DFT results

When Ag1 Ge1 Mg2 Se4 in I4̄2m, #121 is calculated with r2SCAN+rVV10, the ρλ along the worst axis is 141 ×10⁻¹⁶ Ω m² and the current spin polarization is -15 %. When La2HfPt4Ge3 in P-4m2 is calculated with r²SCAN, the ρλ along the worst axis is 31.2 ×10⁻¹⁶ Ω m². We ran r²SCAN on Cu1 Ge1 Si3 Zr2 in Cmcm, #63 and found that its ρλ along the worst axis is 51.6 ×10⁻¹⁶ Ω m². When Al8 V1 W2 in C2/m, #12 is calculated with r²SCAN, the ρλ along the worst axis is 41.7 ×10⁻¹⁶ Ω m² and the current spin polarization is -70 %. When PdAu2Bi4 in C2/m is calculated with r2SCAN+rVV10, the ρλ along the worst axis is 18.1 ×10⁻¹⁶ Ω m². When Ca4 Pt2 Sr1 in P2₁/m, #11 is calculated with r²SCAN, the ρλ along the worst axis is 45.1 ×10⁻¹⁶ Ω m². We ran r²SCAN on Cu2 La3 Zn7 in R3̄m, #166 and found that its ρλ along the worst axis is 16.1 ×10⁻¹⁶ Ω m². We ran r²SCAN on Ag1 Al3 Ge4 Sr2 in P4̄m2, #115 and found that its ρλ along the worst axis is 98.4 ×10⁻¹⁶ Ω m². We ran r²SCAN on Rh4IrCu in C2/m and found that its ρλ along the worst axis is 7.59 ×10⁻¹⁶ Ω m² and its current spin polarization is -1 %. When Au4 Ba1 In2 in I4/mmm, #139 is calculated with r²SCAN, the ρλ along the worst axis is 20.6 ×10⁻¹⁶ Ω m². When Mg2Rh2Ge in Immm is calculated with r²SCAN, the ρλ along the worst axis is 16.1 ×10⁻¹⁶ Ω m². When Ga1 Ni2 Rh1 in P4/mmm, #123 is calculated with r²SCAN, the ρλ along the worst axis is 9.44 ×10⁻¹⁶ Ω m² and the current spin polarization is 19 %. When Pd9GaSn2 in P4/mmm is calculated with r²SCAN, the ρλ along the worst axis is 15.0 ×10⁻¹⁶ Ω m². When Ca1 Ni4 Si4 Y1 in P4/mmm, #123 is calculated with r²SCAN, the ρλ along the worst axis is 13.3 ×10⁻¹⁶ Ω m². We ran r²SCAN on C1 Nb3 Zn1 in Cmcm, #63 and found that its ρλ along the worst axis is 26.5 ×10⁻¹⁶ Ω m². When Sc1 Y2 in Cm, #8 is calculated with r²SCAN, the ρλ along the worst axis is 29.5 ×10⁻¹⁶ Ω m² and the current spin polarization is 13 %. We ran r²SCAN on In1 Mg8 Ni2 in C2/m, #12 and found that its ρλ along the worst axis is 20.0 ×10⁻¹⁶ Ω m². We ran r²SCAN on Ag1 Pd1 Sr3 in P2₁/c, #14 and found that its ρλ along the worst axis is 50.1 ×10⁻¹⁶ Ω m². We ran r²SCAN on Cu4 Y3 Zn2 in Amm2, #38 and found that its ρλ along the worst axis is 22.0 ×10⁻¹⁶ Ω m². When Ti5 W1 Zn4 in P4/mmm, #123 is calculated with r²SCAN, the ρλ along the worst axis is 49.1 ×10⁻¹⁶ Ω m². We ran r2SCAN+rVV10 on Ag1 Cu1 Se4 Sn2 in Fmm2, #42 and found that its ρλ along the worst axis is 129 ×10⁻¹⁶ Ω m². We ran r²SCAN on Hf2 Pd1 Ta1 in P4/mmm, #123 and found that its ρλ along the worst axis is 18.6 ×10⁻¹⁶ Ω m². When Ge1 Nb1 Ta2 in Cmcm, #63 is calculated with r²SCAN, the ρλ along the worst axis is 22.9 ×10⁻¹⁶ Ω m². When Ca2 Cu5 Zn5 in Pmmm, #47 is calculated with r²SCAN, the ρλ along the worst axis is 12.4 ×10⁻¹⁶ Ω m². We ran r²SCAN on Al1 Ba1 Ni2 in Pmmn, #59 and found that its ρλ along the worst axis is 71.1 ×10⁻¹⁶ Ω m². When Mg3 Sn8 Sr3 in Immm, #71 is calculated with r²SCAN, the ρλ along the worst axis is 27.9 ×10⁻¹⁶ Ω m². When Hf2 Ni4 P4 Zr1 in Pm, #6 is calculated with r²SCAN, the ρλ along the worst axis is 127 ×10⁻¹⁶ Ω m². When Ir2 Ni1 Zr1 in P4/mmm, #123 is calculated with r²SCAN, the ρλ along the worst axis is 11.7 ×10⁻¹⁶ Ω m². We ran r²SCAN on Cr1 Ga1 Mn1 in I4mm, #107 and found that its ρλ along the worst axis is 29.7 ×10⁻¹⁶ Ω m². We ran r²SCAN on Ag1 Al2 Ga9 in C2/m, #12 and found that its ρλ along the worst axis is 11.8 ×10⁻¹⁶ Ω m². We ran r²SCAN on S2 Se3 Y6 Zn1 in C2/m, #12 and found that its ρλ along the worst axis is 32.5 ×10⁻¹⁶ Ω m². When N6 Nb1 Sc3 Ti2 in C2/m, #12 is calculated with r²SCAN, the ρλ along the worst axis is 12.1 ×10⁻¹⁶ Ω m².